Q: What does r²SCAN give for the (100) surface of KAuBr3 (space group C2/m) (5.4 Å film)?
A: The ionization potential is 5.68 eV.

Task: estimate the GGA-PBEsol result for the (010) surface of Y2ScIn3Se6 (space group C2/m) (6.0 Å film).
Answer: ionization potential 3.71 eV